4H-SiC (P63mc), vacancy of C, 4H polytype, charge 0, on the C site with 4 Si at 1.89 Å, atom: C with 4 Si at 1.89 to 1.98 Å, 3.0 Å from the defect / PBEsol ΔSCF on r²SCAN geometries (remark: such values missed their lab check) / C 1s core-level shift relative to the same site in the perfect crystal: 0.25 eV / C 1s core-level binding energy shift relative to the average over C sites in the perfect crystal: 0.27 eV
Ru(0001), with a full layer of H in fcc hollows, C atom (in C4H10AlO; bonded to 3 H and Al) of reacted AlMe2(OiPr) (split into C4H10AlO (on Ru) and CH4 (with H from the slab, with no bond to the surface)), coverage 0.99 per nm² / r²SCAN ΔSCF on r²SCAN+rVV10 geometries (remark: not checked against measurements; other products may be lower) / C 1s XPS chemical shift from C bound to 3 H and one Al in gas-phase (CH3)2AlOCH(CH3)2, with the work function of the surface before adsorption added: -1.30 eV / initial-state part of the C 1s shift (relative to C bonded to 3 H and Al in gaseous AlMe2(OiPr), after adding the adsorbate-free surface's work function): 0.56 eV / final-state (screening) part of the C 1s shift (relative to C bonded to 3 H and Al in gaseous AlMe2(OiPr), after adding the adsorbate-free surface's work function): -1.86 eV
β-Si3N4(0001) termination carrying 6.0 NH2 + 6.0 NH per nm², C atom (in C9H21O3Ti; bonded to 3 H and C; one of 6 alike) of the adsorbed product of the step N-H* + Ti(OiPr)4 → N-Ti(OiPr)3* + iPrOH, coverage 0.67 per nm² / r²SCAN ΔSCF on r²SCAN+rVV10 geometries (remark: not checked against measurements; the product may have lower forms) / core-level C 1s binding-energy shift (relative to C bonded to 3 H and C in gaseous Ti(OiPr)4): -1.03 eV / initial-state part of the C 1s shift (relative to C bonded to 3 H and C in gaseous Ti(OiPr)4): -0.21 eV / final-state (screening) part of the C 1s shift (relative to C bonded to 3 H and C in gaseous Ti(OiPr)4): -0.82 eV
Ir(111) with a quarter monolayer of O adsorbed at fcc hollows in a (2×2) pattern, C atom (bonded to 3 F and C) of intact adsorbed CF3COOH, coverage 0.98 per nm² / RPBE ΔSCF on r²SCAN+rVV10 geometries (remark: not checked against measurements; at best metastable, as a reacted form is lower; a bond of the surface opens) / EB(C 1s) + Φ(adsorbate-free surface) − EB(C 1s, C bonded to 3 F and C in CF3COOH gas): -2.32 eV
InGaZnO4 (amorphous, bare surface), C atom (bonded to 3 H and C; 0.9 Å above the adsorbate-free surface's top heavy atom) of intact adsorbed Si(OEt)4, coverage 0.86 per nm² / PBEsol ΔSCF on r²SCAN+rVV10 geometries (remark: not checked against measurements; one small patch, and a learned potential made the glass; at best metastable, as a reacted form is lower) / core-level C 1s binding-energy shift (relative to C bonded to 3 H and C in gaseous Si(OEt)4): 0.18 eV
bare α-Al2O3(0001), C atom (in C3H9Si; bonded to 3 H and Si; one of 3 alike) of the adsorbed product of the step SiMe3(NMe2) → SiMe3* + NMe2*, coverage 0.73 per nm² / r²SCAN ΔSCF on r²SCAN+rVV10 geometries (remark: not checked against measurements; the product may have lower forms) / C 1s BE shift referenced to C attached to 3 H and one Si in TMSDMA vapor: -1.53 eV / C 1s core-electron binding-energy shift excluding final-state relaxation, relative to C coordinated by 3 H and Si in gas-phase SiMe₃(NMe₂): -0.53 eV / final-state (relaxation) part of the C 1s binding-energy shift vs C bound to 3 H and one Si in gaseous (dimethylamino)trimethylsilane: -1.00 eV
O-covered Mo(110) (0.50 ML, threefold sites, 2×1), C atom (in C11H13Hf; bonded to H, 2 C and Hf; one of 10 alike) of reacted HfCp2Me2 (split into C11H13Hf (on O) and CH3 (on Mo)), coverage 0.89 per nm² / r²SCAN ΔSCF on r²SCAN+rVV10 geometries (remark: not checked against measurements; other products may be lower) / core-level C 1s binding-energy shift (relative to C bonded to H, 2 C and Hf in gaseous HfCp2Me2, after adding the adsorbate-free surface's work function): -0.45 eV / initial-state part of the C 1s shift (relative to C bonded to H, 2 C and Hf in gaseous HfCp2Me2, after adding the adsorbate-free surface's work function): 1.22 eV / final-state (screening) part of the C 1s shift (relative to C bonded to H, 2 C and Hf in gaseous HfCp2Me2, after adding the adsorbate-free surface's work function): -1.67 eV
monoclinic HfO2(-111) hydroxylated to 2.3 bridged and 2.3 terminal OH groups/nm², C atom (bonded to 3 C and Ru; one of 3 alike) of intact adsorbed (2,4-dimethylpentadienyl)(ethylcyclopentadienyl)ruthenium, coverage 0.76 per nm² / r²SCAN ΔSCF on r²SCAN+rVV10 geometries (remark: not checked against measurements) / core-level C 1s binding-energy shift (relative to C bonded to 3 C and Ru in gaseous Ru(EtCp)(dmpd), 1.43, 1.43, 1.50 and 2.15 Å from its heavy neighbours): -0.01 eV / initial-state part of the C 1s shift (relative to C bonded to 3 C and Ru in gaseous Ru(EtCp)(dmpd), 1.43, 1.43, 1.50 and 2.15 Å from its heavy neighbours): 0.80 eV / final-state (screening) part of the C 1s shift (relative to C bonded to 3 C and Ru in gaseous Ru(EtCp)(dmpd), 1.43, 1.43, 1.50 and 2.15 Å from its heavy neighbours): -0.81 eV
amorphous SiO2 surface at a coverage of 4.1 OH per nm², C atom (in C8H20HfO4; bonded to 3 H and C; C-C 1.51 Å) of reacted Hf(OEt)4 (split into C6H15HfO3 (on O) and C2H5O (on Si)), coverage 0.34 per nm² / HSE06 ΔSCF on r²SCAN+rVV10 geometries (remark: not checked against measurements; one small patch, and a learned potential made the glass; the surface is metastable, as it has a lower form; other products may be lower) / core-level C 1s binding-energy shift (relative to C bonded to 3 H and C in gaseous Hf(OEt)4): 0.42 eV
SiO2 on the polar faces of 4H-SiC (model 4), C atom (bonded to 1 C at 1.64 Å and 3 Si at 1.91 to 1.93 Å; 1.3 Å into the 4H-SiC from the interface at the Si face (0001) of 4H-SiC) in a stack / HSE06 ΔSCF (remark: atoms' shifts narrowly missed their lab check; one small model of the interface) / C 1s XPS peak shift toward higher binding energy from the average position inside the 4H-SiC: 0.74 eV
hydroxylated (-111) surface of monoclinic ZrO2 with 4.5 bridging OH groups per nm², C atom (in C6H6N; bonded to H and 2 C; one of 4 alike) of the adsorbed product of the step OH* + aniline → NHPh* + H2O, coverage 0.75 per nm² / r²SCAN ΔSCF on r²SCAN+rVV10 geometries (remark: not checked against measurements; the product may have lower forms) / core-level C 1s binding-energy shift (relative to C bonded to H and 2 C in gaseous aniline, 1.39 and 1.40 Å from its heavy neighbours): -1.08 eV / initial-state part of the C 1s shift (relative to C bonded to H and 2 C in gaseous aniline, 1.39 and 1.40 Å from its heavy neighbours): 0.23 eV / final-state (screening) part of the C 1s shift (relative to C bonded to H and 2 C in gaseous aniline, 1.39 and 1.40 Å from its heavy neighbours): -1.31 eV
Si0.5Ge0.5(100)(2×1) surface with one hydrogen atom bonded to each end of every dimer, C atom (in C12H15Ru; bonded to H, 2 C and Ru; one of 7 alike) of reacted (benzene)(1,3-cyclohexadiene)ruthenium (turned into C12H15Ru (with H from the slab, on Si)), coverage 0.82 per nm² / HSE06 ΔSCF on r²SCAN+rVV10 geometries (remark: not checked against measurements; one random arrangement of the alloy; other products may be lower) / core-level C 1s binding-energy shift (relative to C bonded to H, 2 C and Ru in gaseous Ru(C6H6)(chd), 1.42, 1.43 and 2.13 Å from its heavy neighbours): -0.32 eV
clean W(110), C atom (in C6H5CoO; bonded to O and Co, and to 3 W of the surface) of reacted CoCp(CO)2 (split into C6H5CoO (on W) and CO (on W)), coverage 0.88 per nm² / RPBE ΔSCF on r²SCAN+rVV10 geometries (remark: not checked against measurements; other products may be lower) / ΔEB(C 1s) relative to C bound to O and Co in CoCp(CO)2 gas after adding Φ of the adsorbate-free surface: -3.48 eV
Si(100)-p(2×2) (clean, buckled dimers), C atom (in C3H10NSi; bonded to 3 H and Si; one of 3 alike) of reacted SiMe3(NHSiMe3) (split into C3H9Si (on Si) and C3H10NSi (on Si)), coverage 0.85 per nm² / r²SCAN ΔSCF on r²SCAN+rVV10 geometries (remark: not checked against measurements; other products may be lower) / core-level C 1s binding-energy shift (relative to C bonded to 3 H and Si in gaseous SiMe3(NHSiMe3)): -0.71 eV / initial-state part of the C 1s shift (relative to C bonded to 3 H and Si in gaseous SiMe3(NHSiMe3)): 0.67 eV / final-state (screening) part of the C 1s shift (relative to C bonded to 3 H and Si in gaseous SiMe3(NHSiMe3)): -1.38 eV
bare RuAl(110), C atom (in CH3Ga; bonded to 3 H and Ga) of reacted GaMe3 (split into CH3Ga (on Ru), CH3 (on Ru) and CH3 (on Al and Ru)), coverage 1.00 per nm² / r²SCAN ΔSCF on r²SCAN+rVV10 geometries (remark: not checked against measurements; other products may be lower) / ΔEB(C 1s) relative to gas-phase TMGa (C bound to 3 H and Ga), with Φ of the adsorbate-free surface added to the adsorbate's EB: -1.02 eV / initial-state part of the C 1s shift (relative to C bonded to 3 H and Ga in gaseous GaMe3, after adding the adsorbate-free surface's work function): 1.07 eV / final-state (screening) part of the C 1s shift (relative to C bonded to 3 H and Ga in gaseous GaMe3, after adding the adsorbate-free surface's work function): -2.09 eV
(0001)-oriented wurtzite-phase ZnO, surface-hydroxylated to 5.6 bridging OH groups/nm², C atom (in CH3O3S; bonded to 3 H and S) of the adsorbed product of the step OH* + MeSO3H → O3SMe* + H2O, coverage 0.92 per nm² / r²SCAN ΔSCF on r²SCAN+rVV10 geometries (remark: not checked against measurements; the slab has an unscreened polarization field; the product may have lower forms) / C 1s core-level shift (CLS) referenced to C with 3 H and one S as bonded neighbors in the free methanesulfonic acid molecule: -2.09 eV / initial-state part of the C 1s shift (relative to C bonded to 3 H and S in gaseous MeSO3H): -0.86 eV / final-state (screening) part of the C 1s shift (relative to C bonded to 3 H and S in gaseous MeSO3H): -1.23 eV
diamond (C), O–O complex (O_{C}–O_{C}), charge -2, atom: C with 3 C at 1.45 to 1.47 Å, 2.2 Å from the defect / PBEsol ΔSCF on r²SCAN geometries (remark: such values missed their lab check) / C 1s core-electron binding energy shift (ΔCEBE) relative to the pristine lattice: -5.31 eV
bare AlN(10-10) surface, C atom (bonded to 2 H, O and C) of intact adsorbed EtOH, coverage 1.08 per nm² / r²SCAN ΔSCF on r²SCAN+rVV10 geometries (remark: not checked against measurements; at best metastable, as a reacted form is lower) / core-level C 1s binding-energy shift (relative to C bonded to 2 H, O and C in gaseous EtOH): 0.00 eV / initial-state part of the C 1s shift (relative to C bonded to 2 H, O and C in gaseous EtOH): 1.50 eV / final-state (screening) part of the C 1s shift (relative to C bonded to 2 H, O and C in gaseous EtOH): -1.50 eV